Cs5Ga3Se7 (C2/m) by r²SCAN+rVV10 -> net magnetic moment μ 0.00 μ_B/atom
Ag1 Al1 Cd2 Te4 (No. 121) by HSE06+D3 -> net magnetic moment μ 0.00 μ_B/atom
Bi1 Sb3 Te6 (No. 26) by r²SCAN+rVV10 -> net magnetic moment μ 0.00 μ_B/atom
Cu4 La7 O24 Sn4 Sr1 (No. 6) by DFT-r2SCAN -> net magnetic moment μ 0.00 μ_B/atom
Si1 W1 (No. 198) by DFT-r2SCAN -> net magnetic moment μ 0.00 μ_B/atom
Bi16 O56 Sn15 W1 (No. 2) by DFT-r2SCAN (remark: the magnetic order is undecided) -> net magnetic moment μ 0.02 μ_B/atom
alpha-strontium cyanamide by DFT-HSE06 -> net magnetic moment μ 0.00 μ_B/atom
zinc antimonite (ZnSb2O4) (No. 135) by DFT-r2SCAN -> net magnetic moment μ 0.00 μ_B/atom
Pt2 Sc1 Si1 (No. 62) by DFT-r2SCAN -> net magnetic moment μ 0.00 μ_B/atom
As2 Mn1 O2 Sr2 Zn2 (No. 139) by DFT-r2SCAN -> net magnetic moment μ 0.00 μ_B/atom
CaZrTi2O7 (P-1) by DFT-HSE06 -> net magnetic moment μ 0.00 μ_B/atom
Dy1 Ir2 Si2 (No. 129) by DFT-r2SCAN (remark: 4f moments left out) -> net magnetic moment μ 0.00 μ_B/atom
Co2 Fe8 Ge1 (No. 2) by DFT-r2SCAN -> net magnetic moment μ 2.23 μ_B/atom
Au1 Ca1 In1 (No. 62) by DFT-r2SCAN -> net magnetic moment μ 0.00 μ_B/atom
Mg16 P32 Sn15 Zr1 (No. 82) by r²SCANh -> net magnetic moment μ 0.00 μ_B/atom
KGe3AsP2 (Pnma) by r²SCAN+rVV10 -> net magnetic moment μ 0.00 μ_B/atom